Compound & Symmetry & System & Method & Result & experiment \\
\hline
Ti$_{3}$TaGe$_{2}$ & P$\bar{3}$m1 & - & PBEsol & elastic constant C33 274.9 GPa; elastic constant C44 63.61 GPa; Drude plasma energy (mean over directions) 3.156 eV; Drude plasma energy (in the basal plane) 2.500 eV; Drude plasma energy (along c) 4.169 eV; resistivity times mean free path, ρλ (mean over directions) 16.83 10⁻¹⁶ Ω m² & - \\
InSbGeTe$_{4}$ & R3m & +2% biaxial strain in the (0001) plane & HSE06 & theoretical band gap 0.51 eV & - \\
Hf$_{2}$GaSb$_{3}$ & P$\bar{4}$m2 & at 3 GPa & HSE06 & volume 21.4 Å³ per atom & - \\
aluminum monoxycarbide & R$\bar{3}$m & at 12 GPa & r2SCAN & lattice constant a 3.007 Å; lattice constant c 28.70 Å; density 3.633 g/cm³; mean distance to the nearest neighbour 1.912 Å; shortest distance from O to its first shell of neighbours 1.848 Å; longest distance from O to its first shell of neighbours 1.957 Å & Al2CO (wurtzite type, P63mc) at ambient pressure: density = 3.09 g/cm³ (X-ray density, x-ray diffraction) \\
AgAl$_{5}$ & P4/mmm & - & r2SCAN & resistivity from phonons at 300 K (in the basal plane) 3.846 μΩ cm; resistivity from phonons at 300 K (along c) 8.800 μΩ cm; electron-phonon coupling constant λ 0.418; electrons' mean free path at 300 K 15.62 nm & - \\
AgAl$_{4}$ & R$\bar{3}$m & +1% uniaxial strain along [11-20] & HSE06 & lowest optical phonon at the zone centre (negative if imaginary) 72.76 cm⁻¹ & - \\
NbFe$_{5}$ & F$\bar{4}$3m & at 6 GPa & HSE06 & volume 13.1 Å³ per atom & - \\
Pb$_{5}$S$_{3}$Se$_{2}$ & R$\bar{3}$m & - & r2SCAN & lowest optical phonon at the zone centre (negative if imaginary) 23.73 cm⁻¹ & - \\